Computed values

HfPtCuZn in F-43m was studied in GGA-PBEsol, where its ΔEf equals -0.5 eV atom⁻¹.
AcCsSeTe in R3m (-0.8% axial strain in the [0001] direction) was studied in DSH, where its calculated band gap Eg equals 3.4 eV.
Within HSEsol, WMoAl2 in Pm (on the lattice of WMoNi2) is found to have a N(E) within ~0.2 eV of EF of 0.349 states/eV per atom.
Pt2AlGaGe2 in P-4m2 was studied in r2SCAN meta-GGA, where its average volume per atom equals 18 Å³/atom.
AlAs3B3P in Pm was studied in GGA-PBEsol, where its lowest zone-center optical phonon frequency (negative if imaginary) equals 51.02 cm⁻¹.
O2Te in Aea2 was studied in SCAN+rVV10, where its N(E) within ~0.2 eV of EF equals 0.040 states/eV per atom.
CoCu2 in P-62m was studied in GGA-PBEsol (remark: without LO-TO splitting), where its highest optical phonon frequency at Γ equals 273 cm⁻¹.
Within r2SCAN meta-GGA, hexagonal LiO in P63/mmc (-0.5% axial strain in the [11-20] direction) is found to have an average transverse strain of 0.118 %.
Within GGA-PBEsol, K2MoOF5 in I4mm is found to have a net spin moment of 0.1 μB per atom.
BaCdPt4 in F-43m (-2% biaxial strain parallel to (001)) was studied in r2SCAN meta-GGA, where its N(E) within ~0.2 eV of EF equals 0.696 states/eV per atom, its elastic strain energy equals 9.532 meV/atom and its avg. in-plane stress (+ = tension) equals -4.069 GPa.
Within WC, ordered GaP0.6As0.4 in Imm2 (remark: doubtful) is found to have an electron effective mass of 0.08 mₑ.
Ga3NP2 in C222 was studied in GGA-PBEsol (remark: doubtful: the gap is so narrow that the bands may be crossed or inverted), where its calculated band gap Eg equals 0.1 eV.